First-principles data

Crystal  Case  Method  Remark  log10 of the rate constant from the adsorbed state in s⁻¹ at 400 °C
amorphous SiO2 with 4.1 OH per nm²  reaction O-H* + MoO2Cl2 → O-MoO2Cl* + HCl at a full inhibitor layer of butyltrihydroxysilane (bound by Si(nBu)(OH)3 + H* → SiC4H11O2* + H2O; 2.8 per nm²), 1.45 nm² cell, gas at 10 Pa  transition-state theory on HSE06-D3(BJ)//r2SCAN+rVV10  not checked against measurements; an unconfirmed saddle; one patch of a glass that a learned potential made; the slab has a lower form; with estimated vibrations  3.7